SevenNet-l3i5 (machine-learned potential) run on CNNbTa in Cm, monoclinic finished: bulk modulus = 289 GPa
DFT-r2SCAN run on Ga3Pt5 in Pbam, orthorhombic finished: bulk modulus = 202 GPa
MACE-MPA-0 (machine-learned potential) run on Ba2F6Fe in I4/mmm, tetragonal (remark: doubtful: it relaxed to a cell whose proportions differ from the given one's by over 8%) finished: bulk modulus = 55 GPa
PET-OMat-S (machine-learned potential) run on As2PtU in P4/nmm, tetragonal finished: bulk modulus = 118 GPa
DFT (LDA) run on Cd6S2Se3Te in Cm, monoclinic finished: bulk modulus = 56 GPa
DFT (LDA) run on Fe3HfTa2 in P4/mmm, tetragonal finished: bulk modulus = 235 GPa
DFT-r2SCAN run on CLu5Se4 in I4/m, tetragonal finished: bulk modulus = 89 GPa
MACE-MPA-0 (machine-learned potential) run on CsIO6Pt in P312, trigonal finished: bulk modulus = 29 GPa
DFT-PBEsol run on Sr2MgAl7 in P-4m2 finished: bulk modulus = 54 GPa
PET-OMAD-S (machine-learned potential) run on In2Al4P3Bi3 in P3m1 finished: bulk modulus = 53 GPa
DFT (LDA) run on BLiMgN2 in I-4m2, tetragonal finished: bulk modulus = 82 GPa
MACE-MPA-0 (machine-learned potential) run on Ir5Sn2 in P4/mmm, tetragonal finished: bulk modulus = 187 GPa